FeCrV4O12 [C2] by r2SCAN+U => ratio of bulk modulus to shear modulus 1.74, P-wave velocity VP 5.91 km s⁻¹, shear wave velocity 3.37 km s⁻¹, mean sound speed 3.75 km s⁻¹, Debye temperature 473 K, minimum lattice thermal conductivity 1.3 W m⁻¹ K⁻¹
orthorhombic rubidium lutetium zinc sulfide (RbLuZnS₃) [Cmcm] by r2SCAN+rVV10 => ratio of bulk modulus to shear modulus 1.55, P-wave velocity VP 3.72 km s⁻¹, shear wave velocity 2.19 km s⁻¹, mean sound speed 2.43 km s⁻¹, Debye temperature 250 K, minimum lattice thermal conductivity 0.54 W m⁻¹ K⁻¹
LaZnGeO [P4/nmm] by r²SCAN (remark: metallic, and in good metals electrons carry most of the heat) => ratio of bulk modulus to shear modulus 1.92, P-wave velocity VP 4.26 km s⁻¹, shear wave velocity 2.36 km s⁻¹, mean sound speed 2.63 km s⁻¹, Debye temperature 293 K, minimum lattice thermal conductivity 0.70 W m⁻¹ K⁻¹
LaNbRu [P4/nmm] by r²SCAN (remark: metallic, and in good metals electrons carry most of the heat) => ratio of bulk modulus to shear modulus 4.26, P-wave velocity VP 3.93 km s⁻¹, shear wave velocity 1.66 km s⁻¹, mean sound speed 1.88 km s⁻¹, Debye temperature 196 K, minimum lattice thermal conductivity 0.50 W m⁻¹ K⁻¹
tetragonal lanthanum bismuth selenide (LaBiSe) [I4/mmm] by r2SCAN+rVV10 (remark: metallic, and in good metals electrons carry most of the heat) => ratio of bulk modulus to shear modulus 1.63, P-wave velocity VP 3.82 km s⁻¹, shear wave velocity 2.22 km s⁻¹, mean sound speed 2.46 km s⁻¹, Debye temperature 237 K, minimum lattice thermal conductivity 0.48 W m⁻¹ K⁻¹
LiFeP [P4/nmm] by r²SCAN => ratio of bulk modulus to shear modulus 1.17, P-wave velocity VP 5.46 km s⁻¹, shear wave velocity 3.45 km s⁻¹, mean sound speed 3.80 km s⁻¹, Debye temperature 469 K, minimum lattice thermal conductivity 1.2 W m⁻¹ K⁻¹
Tl2TeI6 [P21/c] by r2SCAN+rVV10 => ratio of bulk modulus to shear modulus 2.90, P-wave velocity VP 2.00 km s⁻¹, shear wave velocity 0.97 km s⁻¹, mean sound speed 1.09 km s⁻¹, Debye temperature 95 K, minimum lattice thermal conductivity 0.19 W m⁻¹ K⁻¹
monoclinic C₈H₆Cl₄CuN₄ [P2₁/c] by r2SCAN+rVV10 => ratio of bulk modulus to shear modulus 1.96, P-wave velocity VP 3.71 km s⁻¹, shear wave velocity 2.04 km s⁻¹, mean sound speed 2.28 km s⁻¹, Debye temperature 294 K, minimum lattice thermal conductivity 0.81 W m⁻¹ K⁻¹
Hf5TiN6 [C2/m] by r²SCAN (remark: metallic, and in good metals electrons carry most of the heat) => ratio of bulk modulus to shear modulus 1.67, P-wave velocity VP 6.31 km s⁻¹, shear wave velocity 3.64 km s⁻¹, mean sound speed 4.04 km s⁻¹, Debye temperature 536 K, minimum lattice thermal conductivity 1.5 W m⁻¹ K⁻¹
tetragonal Ca₅Si₂P [I4/mcm] by r²SCAN => ratio of bulk modulus to shear modulus 1.36, P-wave velocity VP 6.26 km s⁻¹, shear wave velocity 3.82 km s⁻¹, mean sound speed 4.22 km s⁻¹, Debye temperature 425 K, minimum lattice thermal conductivity 0.89 W m⁻¹ K⁻¹
tetragonal Ca₂OTe [P4/nmm] by r²SCAN => ratio of bulk modulus to shear modulus 2.82, P-wave velocity VP 4.54 km s⁻¹, shear wave velocity 2.23 km s⁻¹, mean sound speed 2.50 km s⁻¹, Debye temperature 262 K, minimum lattice thermal conductivity 0.62 W m⁻¹ K⁻¹
monoclinic lanthanum zinc germanide (La₃Zn₂Ge₄) [C2/m] by r²SCAN (remark: metallic, and in good metals electrons carry most of the heat) => ratio of bulk modulus to shear modulus 1.41, P-wave velocity VP 4.72 km s⁻¹, shear wave velocity 2.85 km s⁻¹, mean sound speed 3.15 km s⁻¹, Debye temperature 330 K, minimum lattice thermal conductivity 0.72 W m⁻¹ K⁻¹